Simulation summary

When the V_La (q = 0) defect in Al6YLa (space group #187) (supercell size: 48 atoms, reference: pure elements) is calculated with r2SCAN, the energy of formation is 3.78 eV.